First-principles data

TiN in Fm-3m, cleavage through a sheet of interstitial H in the (100) plane, 2.79 H per nm² or 1 per 4 primitive cells of the plane, neutral cell, cut between atomic planes 2.12 Å apart, with Ti and N outermost on both sides
functional: RPBE on rescaled r2SCAN geometries
remark: not checked against measurements
change in work of separation per H solute atom vs. the undoped crystal, without surface relaxation: -0.92 eV
maximum traction under rigid separation (estimated at the r2SCAN peak-traction opening): 22.9 GPa
relative change in peak traction compared with the pure crystal, estimated at the r2SCAN peak opening: -15.0 %